PbTi2SnO6 (P4mm); r²SCAN; bulk modulus: 74 GPa
HfNTa2 (P4/nmm); LDA; bulk modulus: 240 GPa
Cl5Cs2In (P4/mmm); r²SCAN+rVV10; bulk modulus: 15 GPa
Zr2BeAs (P21/m); r²SCAN; bulk modulus: 139 GPa
Co5Ga6 (Immm); GGA-PBEsol; bulk modulus: 178 GPa
Sr2TeS (R-3m); r²SCAN+rVV10; bulk modulus: 44 GPa
RbWCl6 (C2/c); r²SCAN; bulk modulus: 11 GPa
GeNbSe (P4/nmm); r²SCAN; bulk modulus: 48 GPa
BCo6Sn2 (Fm-3m); r²SCAN; bulk modulus: 167 GPa
BaCaF7Mo (P2_1/c); r²SCAN+U; bulk modulus: 50 GPa
3C-CGe; r²SCAN; bulk modulus: 190 GPa
Ge2Hf2Zr (P4/mbm); r²SCAN; bulk modulus: 138 GPa
ordered AgTe0.5S1.5 (Cc); r²SCAN+rVV10; bulk modulus: 31 GPa
BaO3Zn2 (Immm); GGA-PBEsol; bulk modulus: 126 GPa
O7V4 (P-1); r²SCAN+U; bulk modulus: 217 GPa
CdCu2S2Se2Sn (C2); r²SCAN; bulk modulus: 66 GPa
Mn3Sc2Si (P6_3/mmc), spin polarization neglected; r²SCAN; bulk modulus: 169 GPa
AgGaP2Se6 (Pbca); r²SCAN+rVV10; bulk modulus: 20 GPa
AgGaMg2S4 (Pmn2_1); r²SCAN+rVV10; bulk modulus: 65 GPa
MoO3Y (Pnma); r²SCAN+U; bulk modulus: 186 GPa
As2Mg2O7 (C2); r²SCAN; bulk modulus: 116 GPa
BaMgTe2 (Pnma); r²SCAN+rVV10; bulk modulus: 34 GPa
AsTeTh (P4/nmm); r²SCAN; bulk modulus: 78 GPa
CoGeNb4 (P4/mcc); r²SCAN; bulk modulus: 194 GPa
HgSe2Y4 (Cmcm); r²SCAN+rVV10; bulk modulus: 73 GPa
Te2Tl2Y5 (Cmce); r²SCAN; bulk modulus: 62 GPa
ordered Mg0.5Cd0.5Se (I-42d); r²SCAN+rVV10; bulk modulus: 52 GPa
K2Pd3Se4 (Fddd); r²SCAN+rVV10; bulk modulus: 28 GPa
Ba3Bi2Pd (Pnma); r²SCAN+rVV10; bulk modulus: 31 GPa
La2CdO2Se2 (P42/nmc); r²SCAN+rVV10; bulk modulus: 72 GPa
ThCu4Au (F-43m); r²SCAN; bulk modulus: 137 GPa
elpasolite Rb2NaYF6 (Fm-3m); r²SCAN; bulk modulus: 41 GPa